compound  space group  theory  C13 [GPa]  C33 [GPa]  C44 [GPa]  VRH Poisson's ratio  polycrystalline longitudinal elastic wave velocity v_l [km s⁻¹]  transverse wave speed c_T in a polycrystalline solid [km s⁻¹]
LaAuCu2  R3m  DFT-PBEsol  65.87  121.5  26.71  0.351  3.660  1.754